{"formula": "orthorhombic ordered In0.5Ga0.5P0.5As0.5", "sg": "I2_12_12_1", "xc": "HSEsol", "remark": "doubtful: it includes the strain energy of another functional's geometry", "mixing energy relative to In2PAs and Ga2PAs in the P-4m2 structure [meV per atom]": 8.429}